First-principles data

With r²SCAN, we obtain for PbTe₂ (space group Pnnm) a calculated bandgap energy of 0.53 eV.
Calculations on neutral antisite Cu on the Pt sublattice in WPt₂Cu (space group P4/mmm) (32-atom simulation cell, with respect to the elemental phases) with r²SCAN yield a ΔEf of 0.86 eV.
With r²SCAN, we obtain for SrPtAl₂Si(100) (space group I4mm) (film 6.3 angstroms in thickness) (remark: doubtful) an electronic DOS in a window of about ±0.2 eV centered on the Fermi energy of 0.470 states/eV per atom.
Calculations on a neutral Ga-on-Au antisite (site 2 of 3) in Sr2Au4Zn3Ga (space group P-4m2) (30-atom cell) with r²SCAN yield a mean outward relaxation of the nearest neighbours around the defect of -0.049 angstrom and a largest host-atom relaxation distance of 0.140 angstrom.
With HSE, we obtain for VNbO₄(100) (space group Cmm2) (film 9.9 angstroms in thickness) (remark: doubtful: it includes the strain energy of another functional's geometry) an E_surf of 1.13 J/m2.
With vdW-DF3-opt1, we obtain for Nb(10-10) (space group P6₃/mmc) (film 14.1 angstroms in thickness) an electron work function of 4.24 eV. In the lab, Nb (Im-3m) shows a work function of 4.01 eV (wire, thermionic emission).
With rVV10, we obtain for neutral antisite S on the In sublattice (site 8 of 8) in In₈Te₃Se₃S₂ (space group Pm) (32-atom simulation cell, with respect to the elemental phases) a ΔEf of 1.46 eV.
Calculations on La₂Cu₇AgSi₄ (space group Cm) with r²SCAN yield an electronic DOS in a window of about ±0.4 eV centered on the Fermi energy of 0.322 states/eV per atom and a mixing enthalpy with respect to Cmmm LaAg₄Si₂ and Cmmm LaCu₄Si₂ of 4.069 meV/atom.